Computed values

Within DD-r2SCAN, carbon at a substitutional site complexed with arsenic at a substitutional site (CSi–AsSi) in diamond cubic Si (M_tot = 0 μ_B at q = +1, M_tot = 1 μ_B at q = 0) (remark: the pair isn't bound at some charges) is found to have a generalized coordinate change ΔQ, charge states +1/0 of 3.54 amu^½ Å and a largest atomic displacement between the +1 and 0 charge states of 0.53 Å.

Os on Si's site in beta-Si3N4 in P63/m (net spin 1 μB at charge -1 and 0 μB at charge -2, in a metastable form at charge -1) was studied in hybrid DFT (HSE06) (remark: one charge is never the lowest (negative U); the spin is unsure), where its generalized coordinate change ΔQ, charge states -1/-2 equals 2.36 amu^½ Å and its largest atomic displacement between the -1 and -2 charge states equals 0.16 Å.

An interstitial copper atom (Cu_i) in m-HfO2 (M_tot = 0 μ_B at q = +1, M_tot = 1 μ_B at q = 0) was studied in DFT (r2SCAN) (remark: one charge is never the lowest (negative U)), where its generalized coordinate change ΔQ, charge states +1/0 equals 2.78 amu^½ Å and its largest atomic displacement between the +1 and 0 charge states equals 0.18 Å.

Interstitial Ta in 4H-SiC in P63mc (net spin 1 μB at charge 0 and 0 μB at charge -1) was studied in hybrid DFT (HSE06), where its generalized coordinate change ΔQ, charge states 0/-1 equals 1.03 amu^½ Å and its largest atomic displacement between the 0 and -1 charge states equals 0.09 Å.

Substitutional platinum on the gallium site (PtGa) in hexagonal GaN (M_tot = 2 μ_B at q = +1, M_tot = 3 μ_B at q = 0) was studied in DFT (r2SCAN), where its generalized coordinate change ΔQ, charge states +1/0 equals 1.95 amu^½ Å and its largest atomic displacement between the +1 and 0 charge states equals 0.16 Å.

A vacancy on the oxygen sublattice complexed with substitutional boron on the silicon site (VO–BSi) in quartz (SiO2) in P3221 (M_tot = 1 μ_B at q = 0, M_tot = 0 μ_B at q = -1) was studied in DFT (r2SCAN) (remark: the pair isn't bound at some charges), where its generalized coordinate change ΔQ, charge states 0/-1 equals 7.19 amu^½ Å and its largest atomic displacement between the 0 and -1 charge states equals 0.92 Å.